r2SCAN+rVV10 run on Ta2PdS5 [No. 63] finished: volume = 20.6 Å³/atom
DFT-r2SCAN run on ZrPtAg [I4mm] finished: electrons per atom (filled shells, Zr 4d) = 3.0, band centre from the Fermi level (filled shells, Zr 4d) = -2.94 eV, electrons per atom (filled shells, Pt 5d) = 9.0, band centre from the Fermi level (filled shells, Pt 5d) = -3.58 eV, electrons per atom (filled shells, Ag 4d) = 9.7, band centre from the Fermi level (filled shells, Ag 4d) = -5.53 eV
DFT-r2SCAN run on Y2NiIrAl [No. 44] finished: resistivity times mean free path along worst axis = 29.8 ×10⁻¹⁶ Ω m²
DFT-r2SCAN run on Cs3NaBe2F8 [No. 164] finished: mean Bader basin volume (Cs) = 33.2 Å³, mean Bader basin volume (Na) = 8.4 Å³, mean Bader basin volume (Be) = 1.3 Å³, mean Bader basin volume (F) = 16.1 Å³
DFT-r2SCAN run on SrV2O6 [C2/m] finished: elastic constant (C11) = 25.9 GPa, elastic constant (C12) = 4.8 GPa, elastic constant (C13) = 19.7 GPa, elastic constant (C22) = 155 GPa, elastic constant (C23) = 30.9 GPa, elastic constant (C33) = 57.1 GPa
r2SCAN+rVV10 run on Y2AgSb4 [No. 115] finished: field gradient Vzz (Y) = 1.99 ×10²¹ V/m², field gradient's asymmetry (Y) = 0.57, field gradient Vzz (Ag) = 1.33 ×10²¹ V/m², field gradient's asymmetry (Ag) = 0.00
r2SCAN+U run on CaCu3Cr2Sb2O12 [No. 201] finished: calculated band gap = 1.45 eV
r2SCAN+rVV10 run on (ClO2)RhF5 [P21/c] finished: site moments (Rh) = 0.54 μB